Computed values

Ba$_{2}$Ca$_{2}$Ni$_{3}$C$_{5}$ (C2/m) | r2SCAN meta-GGA | spectral reflectance R(λ) at 450 nm 33 % | spectral reflectance R(λ) at 550 nm 33 % | spectral reflectance R(λ) at 633 nm 35 % | spectral reflectance R(λ) at 650 nm 36 %
Fe$_{3}$Al$_{4}$ (I4/mmm) | r2SCAN meta-GGA | avg. Bader vol. (Fe) 17.5 Å³ | avg. Bader vol. (Al) 9.1 Å³
La$_{2}$YGaC (P4/mmm) | r2SCAN meta-GGA | distance between the nearest yttrium and carbon atoms 2.45 angstrom | distance between the nearest lanthanum and carbon atoms 2.60 angstrom | distance between the nearest lanthanum and gallium atoms 3.57 angstrom
CaCm(PO4)2 (P-1) | r2SCAN meta-GGA | atomic volume 12 Å3/atom
Hf10Ga3Sb3 (P-62m) | r2SCAN meta-GGA | interband imaginary permittivity ε″ at 0.5 eV 46 | interband imaginary permittivity ε″ at 0.75 eV 35 | interband imaginary permittivity ε″ at 1 eV 24 | interband imaginary permittivity ε″ at 1.25 eV 25 | interband imaginary permittivity ε″ at 1.5 eV 24 | interband imaginary permittivity ε″ at 2 eV 21
Rb$_{3}$CuHg$_{2}$Cl$_{8}$ (P-3m1) | r2SCAN meta-GGA | r²SCAN energy gap without spin-orbit interaction 0.61 eV
C$_{2}$H$_{8}$Cl$_{3}$CuN (C2/c) | r2SCAN+rVV10 | atomic volume 12 Å3/atom
WNi$_{9}$Ge$_{2}$ (P4/mmm) | r2SCAN meta-GGA | interband imaginary permittivity ε″ at 3 eV 17 | interband imaginary permittivity ε″ at 5 eV 8.8
K$_{3}$Tl$_{3}$SnO$_{8}$ (R-3m) | r2SCAN meta-GGA | avg. Bader vol. (K) 18.8 Å³ | avg. Bader vol. (Tl) 16.6 Å³ | avg. Bader vol. (Sn) 10.4 Å³ | avg. Bader vol. (O) 15.1 Å³
Cs$_{3}$La$_{2}$PuSe$_{6}$ (C2/m) | r2SCAN+rVV10 shifted to the HSE06 gap | n(589 nm) nearly ⊥ ab 2.12 | refractive index for 589 nm light polarised parallel to the b-axis 2.24 | n (λ = 589 nm, E at 3° to a) 2.24
Ba$_{2}$NiO$_{4}$ (I4/mmm) | r2SCAN+U | shear modulus 46.9 GPa | Young's modulus E 121 GPa | Poisson's ratio 0.29 | mass density 6.38 g/cc | bulk modulus of elasticity 94.1 GPa | universal anisotropy index A^U 0.39
PrPS (Pnma) | r2SCAN shifted to the HSE06 gap | refractive index n$_{a}$ at 589 nm 3.42 | refractive index for 589 nm light polarised parallel to the b-axis 3.61 | refractive index for 589 nm light polarised parallel to the c-axis 3.11